We ran PBEsol (partly with r2SCAN force constants) + T-matrix and Boltzmann transport on C-site Sn (Sn_C) in 4H-SiC in P6₃mc (4H polytype, hexagonal (h) C site, charge +2, no free-carrier scattering, 1e20 defects/cm³, 300 K, relaxation-time approximation) (remark: the same calculation in r2SCAN missed its lab check on dopants that give free carriers; the defect's scattering is probably a little low; rough, as its electronic state depends on the k-points; the force constants are rough; sensitive to a small gap between the defect's levels) and found that its phonon frequency (below which 50% of the heat is carried) is 3.3 THz and its phonon mean free path (below which 50% of the heat is carried) is 130 nm.